DFT results

Compound & Symmetry & System & Theory & Remark & Result \\
\hline
Cu2CdSiSe3S & Cm & N substitutional on S (NS) & r²SCAN with HSE06 band edges & - & number of singly occupied orbitals in the 0 charge state 1; number of singly occupied orbitals in the -1 charge state 0.00 \\
BeAl2SiN4 & I-42m & Ti substitutional on Al (TiAl) & r²SCAN with HSE06 band edges & further charges may be stable & number of singly occupied orbitals in the +1 charge state 0.00; number of singly occupied orbitals in the 0 charge state 1 \\
AuOF & R-3 & F vacancy (VF) & r²SCAN with HSE06 band edges & - & number of singly occupied orbitals in the +1 charge state 0.00; number of singly occupied orbitals in the 0 charge state 1; number of singly occupied orbitals in the -1 charge state 0.00 \\
Li4Ca(BO3)2 & Pnnm & B vacancy (VB) & r²SCAN with HSE06 band edges & - & number of singly occupied orbitals in the +2 charge state 1; number of singly occupied orbitals in the +1 charge state 0.00; number of singly occupied orbitals in the 0 charge state 1; number of singly occupied orbitals in the -1 charge state 0.00; number of singly occupied orbitals in the -2 charge state 1; number of singly occupied orbitals in the -3 charge state 0.00 \\
Mg3Nb2O8 & Cmce & Cl on O's site, site 8f at 0 0.0 0.24 & r²SCAN with HSE06 band edges & further charges may be stable & number of singly occupied orbitals in the +1 charge state 0.00; number of singly occupied orbitals in the 0 charge state 1 \\
Ba3MgTa2O9 (barium magnesium tantalate) & P-3m1 & La substitutional on Ba (LaBa), site 1a at 0 0 0 & r²SCAN with HSE06 band edges & further charges may be stable & number of singly occupied orbitals in the +1 charge state 0.00; number of singly occupied orbitals in the 0 charge state 1 \\
BiCuO2 & P21/m & N substitutional on O (NO), site 2e at 0.8 0.25 0.92 & r²SCAN+rVV10 with HSE06 band edges & - & number of singly occupied orbitals in the 0 charge state 1; number of singly occupied orbitals in the -1 charge state 0.00 \\
AgCd2AlS4 & I-42m & Al vacancy (VAl) & r²SCAN with HSE06 band edges & further charges may be stable & number of singly occupied orbitals in the -3 charge state 0.00 \\